Calculated properties

formula  system  method  remark  lowest formation energy plus long-range migration barrier (charge +2) [eV]
O-vacancy defect in a-InGaZnO$_4$ cooled at 3 K ps⁻¹  mean over samples, Fermi level at the conduction band minimum, against ½O2  HSE06 (relaxed in HSE06)  a learned potential made the glass; not checked against measurements  3.85